First-principles data

Compound; System; Method; Remark; Result
amorphous Ga₂O₃; "Ga atom (bonded to 4 O; 3.55 Å from the defect) at an O vacancy holding two H (charge +2; as one H on metal and a hydroxyl; the missing O was bonded to 3 Ga; nearest metals Ga at 1.7 Å, Ga at 2.1 Å, Ga at 2.9 Å, Ga at 3.3 Å and Ga at 3.4 Å)"; DFT-r2SCAN; "such values missed their lab check; a learned potential made the glass"; "quadrupole coupling C_Q of ⁷¹Ga -14.4 MHz; field-gradient asymmetry η 0.54"
amorphous In-Ga oxide (In:Ga = 1:5); Ga atom (bonded to 5 O at 1.90 to 1.96 Å), defect-free, quenched sample 8; DFT-r2SCAN; "such values missed their lab check; a learned potential made the glass"; "quadrupole coupling C_Q of ⁷¹Ga 14.6 MHz; field-gradient asymmetry η 0.86"
amorphous InGaZnO_x (In/Ga/Zn molar ratio 2/3/1); "Ga atom (bonded to 4 O; to 5 O without the defect; 3.54 Å from the defect) at interstitial H (charge -1; as a hydroxyl; nearest metals Ga at 2.4 Å, Ga at 2.5 Å, In at 2.6 Å, Ga at 2.7 Å and In at 2.9 Å)"; HSE06 on r2SCAN geometries; "such values missed their lab check; a learned potential made the glass; it may ionize in a larger cell; metals trap two of the electrons, and in HSE06 such forms are almost never as stable as charge +1; the sign means little, as η is near 1"; quadrupole coupling C_Q of ⁷¹Ga 18.5 MHz
amorphous Ga-Zn oxide (Ga:Zn = 5:1); "Ga atom (bonded to 5 O; 3.93 Å from the defect) at interstitial H (charge +1; as a hydroxyl; nearest metals Ga at 2.5 Å, Ga at 2.5 Å, Ga at 2.8 Å, Zn at 3.1 Å and Zn at 3.3 Å)"; HSE06 on r2SCAN geometries; "such values missed their lab check; a learned potential made the glass"; quadrupole coupling C_Q of ⁷¹Ga 20.7 MHz
amorphous In-Ga-Zn oxide (In:Ga:Zn = 1:4:1); "Ga atom (bonded to 4 O; to 5 O without the defect; 2.95 Å from the defect) at an O vacancy (charge 0; the missing O was bonded to 2 Ga; nearest metals Ga at 1.7 Å, Ga at 1.7 Å, Zn at 2.7 Å, Ga at 2.9 Å and Zn at 3.1 Å)"; LAK on r2SCAN geometries; "such values missed their lab check; a learned potential made the glass"; quadrupole coupling C_Q of ⁷¹Ga -29.7 MHz
amorphous Ga-Zn-O with Ga:Zn = 1:1; "Ga atom (bonded to 4 O; 2.30 Å from the defect) at interstitial H (charge +1; as a hydroxyl; nearest metals Ga at 2.3 Å, Zn at 2.4 Å, Zn at 2.5 Å, Ga at 2.7 Å and Ga at 2.8 Å)"; LAK on r2SCAN geometries; "such values missed their lab check; a learned potential made the glass; the sign means little, as η is near 1"; quadrupole coupling C_Q of ⁷¹Ga 13.0 MHz
amorphous In-Ga-O with In:Ga = 1:2; "Ga atom (bonded to 4 O; to 5 O without the defect; 3.11 Å from the defect) at interstitial H (charge -1; as a hydroxyl; nearest metals Ga at 2.4 Å, In at 2.6 Å, Ga at 2.7 Å, Ga at 2.8 Å and Ga at 3.1 Å)"; HSE06 on r2SCAN geometries; "such values missed their lab check; a learned potential made the glass; metals trap two of the electrons, and in HSE06 such forms are almost never as stable as charge +1; includes a lasting rearrangement of the glass"; quadrupole coupling C_Q of ⁷¹Ga 16.2 MHz